Calculated properties

| formula | symmetry | system | method | remark | result |
|---|---|---|---|---|---|
| Al2O3 on Ga-terminated GaAs(001) | - | Al atom (bonded to 5 O at 1.81 to 1.96 Å; 6.6 Å into the amorphous Al2O3 from the interface) in a stack | HSE06 ΔSCF | atoms' shifts narrowly missed their lab check; one small model of the interface; the frozen core made Al's shifts 12% off in test molecules | ΔEB(Al 2p) referenced to the average line position inside the a-Al2O3 layer 0.40 eV |
| non-crystalline In–Ga–Zn oxide with [In]:[Ga]:[Zn] = 2:2:1 | - | Ga atom (neighbours O at 1.88, 1.90, 1.97 and 2.12 Å; H at 1.66 Å; nearest metal Zn at 2.74 Å; 1.66 Å from the defect) at interstitial H (charge -1; as H on metal; nearest metals Ga at 1.7 Å, Zn at 1.8 Å, Zn at 2.7 Å, Ga at 3.0 Å and Ga at 3.1 Å) | LAK on r²SCAN geometries | such values missed their lab check; a learned potential made the glass; usually not the lowest form at this charge | NQCC C_Q for Ga-71 -23.1 MHz; EFG asymmetry parameter η 0.83 |
| β-Si3N4 | No. 176 | interstitial O atom, defect charge 0, Cs point symmetry | PBEsol at r²SCAN's lattice | - | O-N bond distance at the defect site 1.504 Å |
| bare molybdenum(110) | - | reaction SiH3(NiPr2) → SiH3* + NiPr2* (SiH3(NiPr2) = (diisopropylamino)silane) at a full inhibitor layer of butanethiol (bound by BuSH → C4H9S* + ½ H2; 5.9 per nm²), less one molecule per cell,, 1.54 nm² supercell, gas pressure 10 Pa | transition-state theory on r²SCAN+rVV10 | not checked against measurements; from a constrained structure, not a true saddle; the inhibitors move aside, over an unknown barrier; with estimated vibrations | log10 A (s⁻¹), reaction from the adsorbed state, 250 °C 12.0; log10 of the rate constant from the adsorbed state in s⁻¹ at 250 °C -13.0 |
| amorphous InGaZnO4 surface with OH at an areal density of 6.9 nm⁻² | - | N atom (bonded to 2 H and N, and to Ga of the surface; donating 2 H bonds to O) of intact adsorbed N2H4, areal coverage of 0.86 per square nanometer | HSE06 ΔSCF on r²SCAN+rVV10 geometries | not checked against measurements; one small patch, and a learned potential made the glass; the surface is metastable, as it has a lower form | BE(N 1s) − BE(N 1s, N bonded to 2 H and N in N2H4 gas) -0.77 eV |
| amorphous In-Ga-Zn oxide (In:Ga:Zn = 5:1:3) | - | Ga atom (bonded to 4 O at 1.82 to 1.91 Å), defect-free, quenched sample 4 | r²SCAN with semicore states | such values missed their lab check; a learned potential made the glass | NQCC C_Q for Ga-71 16.0 MHz |
| hydrogenated amorphous silicon nitride (SiN:H) with 20% H (modelled as Si44N62H26) | - | reaction Si-N + H2S → Si-SH + H-N of one molecule with one Si-N bond, at one 1.79 Å bond picked for a low transition state, with the attacked Si bonded to 1 H and 3 N, and the leaving N to 1 H and 2 Si at angles of 119° and 126° to the bond | rev-vdW-DF2 on r²SCAN+rVV10 geometries | not checked against measurements; the glass is a bond-switching model; includes a lasting rearrangement of the glass | encounter complex energy relative to the infinitely separated molecule and glass 0.07 eV |
| non-crystalline In–Ga–Zn oxide with [In]:[Ga]:[Zn] = 1:3:2 | - | O atom (bonded to 1 In and 2 Ga at 1.85 to 2.08 Å), quenched sample no. 2, free of defects | LAK on r²SCAN geometries | such values missed their lab check; a learned potential made the glass | ¹⁷O NMR quadrupolar coupling parameter C_Q 4.49 MHz |
| Ta3N5 | Cmcm | C on N's site, on the 4c site with 4 Ta neighbours at a mean 2.14 Å | r²SCAN with HSE06 band edges | a lower state may be missing; a further charge may be stable; a charge may not be stable; this method missed its lab check | most positive stable charge 5 e; minimum stable charge state -1 e |
| polar orthorhombic (Pca21) HfO2 with Mg on 9.38% of the cation sites and compensating vacancies on 4.69% of the O sites | - | stress-free, Hf29Mg3O61 SQS supercell, one configuration | r²SCAN+rVV10 | - | crystallographic density 9.827 g cm⁻³; effective polar phonon frequency ω_eff 291 cm⁻¹ |
| 4H-SiC | P63mc | Mg on Si's site, 4H polytype, charge -1, spin 1/2, on the quasi-cubic site of Si, about Cs symmetry | DD-PBE0 on HSE06 geometries | - | combined contribution of all carbon atoms to the net spin magnetisation 0.92 electrons; combined contribution of all magnesium atoms to the net spin magnetisation 0.05 electrons; combined contribution of all silicon atoms to the net spin magnetisation 0.04 electrons |
| H-terminated Si0.5Ge0.5(100)-(2×1) (one H per dimer atom) | - | surface Si atom (bonded to Si and Ge, and to 2 O of the adsorbate; level with the adsorbate-free surface's top heavy atom) beside intact adsorbed O3, areal coverage of 0.82 per square nanometer | r²SCAN on r²SCAN+rVV10 geometries | one random arrangement of the alloy; at best metastable, as a reacted form is lower; a bond of the surface opens | Q_Bader of Si (ground state) 1.50 e; atoms-in-molecules (AIM) charge on Si with the core vacancy present and its charge counted 0.95 e |